Computed values

Q: What does r2SCAN give for the (110) surface of SiCO4 [C2221] (13.5 Å film)?
A: The conduction band minimum below the vacuum level is 5.43 eV.

Q: What does SCAN give for a sheet of Ga2TeS [R3m] (1 layer) (remark: doubtful)?
A: The conduction band minimum below the vacuum level is 4.39 eV.

Q: What does revTPSS give for orthorhombic ordered Ge0.5Si0.5O2 (110) [C2221, no. 20] (slab thickness = 15.2 Å)?
A: The conduction band minimum below the vacuum level is 4.16 eV.

Q: What does PBE give for 2H-elemental silicon (11-20) (9.5-Å-thick slab passivated with hydrogen)?
A: The conduction band minimum below the vacuum level is 3.44 eV.

Measurements on BN (cubic, F-43m) find an electron affinity of -0.3 eV.
Q: What does PBE give for the (11-20) surface of w-BN [P63mc] (5.1 Å film)?
A: The conduction band minimum below the vacuum level is 2.64 eV.

Q: What does optB88-vdW give for rhombohedral PbSnTe3 (11-20) [R3m, no. 160] (slab thickness = 6.5 Å)?
A: The conduction band minimum below the vacuum level is 4.66 eV.

Q: What does PBE+D3(BJ) give for the (0001) surface of Ga3NO3 [P63/m] (7.8 Å film)?
A: The conduction band minimum below the vacuum level is 4.55 eV.

Q: What does PBE0@PBE give for a sheet of 1T-HfS2 [P-3m1] (3 layers)?
A: The conduction band minimum below the vacuum level is 4.54 eV.

Experimentally, KI (Fm-3m) has an electron affinity of 1.1 eV.
Q: What does PBE0@PBE give for a (110) slab of cubic KI (potassium iodide) [Pm-3m, no. 221] (slab thickness = 6.1 Å)?
A: The conduction band minimum below the vacuum level is 1.44 eV.

Q: What does LDA give for the (010) surface of MgZnO2 [Cm] (8.2 Å film)?
A: The conduction band minimum below the vacuum level is 3.55 eV.

Task: estimate the r2SCAN+D3(BJ)-ATM result for a (100) slab of orthorhombic CuGaS2 (copper thiogallate) [Pmn21, no. 31] (slab thickness = 7.5 Å).
Answer: conduction band minimum below the vacuum level 3.91 eV

Q: What does PBE give for orthorhombic ordered Mg0.25Zn0.75O (010) [Amm2, no. 38] (slab thickness = 7.9 Å)?
A: The conduction band minimum below the vacuum level is 5.79 eV.

Measurements on SiO2 (amorphous) find an electron affinity of 0.9 eV (298 K).
Task: estimate the PW91 result for a (0001) slab of quartz (silicon(IV) oxide) [P3221, no. 154] (slab thickness = 7.3 Å).
Answer: conduction band minimum below the vacuum level 4.90 eV

Q: What does HSE06 give for rhombohedral ordered AlP0.5As0.5 (11-20) [R3m, no. 160] (slab thickness = 13.8 Å)?
A: The conduction band minimum below the vacuum level is 4.39 eV.

Task: estimate the PBE+D3(BJ) result for a 2D sheet of orthorhombic Au2SO4 (aurous sulfate) [Fddd, no. 70] (4L).
Answer: conduction band minimum below the vacuum level 4.51 eV

Task: estimate the vdW-DF-C09 result for cuprite-type disilver oxide (111) [Pn-3m, no. 224] (slab thickness = 10.7 Å).
Answer: conduction band minimum below the vacuum level 4.51 eV

Task: estimate the HSE06@PBE result for a slab model of the (11-20) surface of AsGaInP (film thickness ~8 Å, plane indexed on the ordered lattice, Sb replacing the outermost As atoms).
Answer: conduction band minimum below the vacuum level 3.47 eV

Task: estimate the PBE+D3(BJ) result for a sheet of BiInSb2Te6 [Cm] (1 layer) (remark: doubtful).
Answer: conduction band minimum below the vacuum level 4.71 eV

Q: What does PBE give for the (110) surface of Ge [Ia-3] (5.0 Å film, hydrogen-capped)?
A: The conduction band minimum below the vacuum level is 3.57 eV.

Task: estimate the HSE06+D3(BJ) result for monoclinic CaH4Mg (100) [P21/m, no. 11] (slab thickness = 17.3 Å).
Answer: conduction band minimum below the vacuum level 2.89 eV

Q: What does MS2 give for wurtzite Si0.5Ge0.5 (11-20) [P63mc, no. 186] (5.9-Å-thick slab passivated with hydrogen)?
A: The conduction band minimum below the vacuum level is 2.75 eV.

Q: What does HSE06@PBE give for a (111) slab of cubic Cs2PtI6 (cesium hexaiodoplatinate(IV)) [Fm-3m, no. 225] (slab thickness = 6.5 Å)?
A: The conduction band minimum below the vacuum level is 4.27 eV.

Task: estimate the HSE06@PBE result for the (101) surface of rutile GeO2 [P42/mnm] (4.8 Å film).
Answer: conduction band minimum below the vacuum level 5.02 eV

In the lab, the (110) surface of GaP (F-43m) shows an electron affinity of 3.45 eV (single crystal, (110) face, cleaved surface, approximate preliminary value, photoemission).
Q: What does PBEsol give for a (110) slab of GaP (gallium monophosphide) (slab thickness = 15.4 Å)?
A: The conduction band minimum below the vacuum level is 4.31 eV.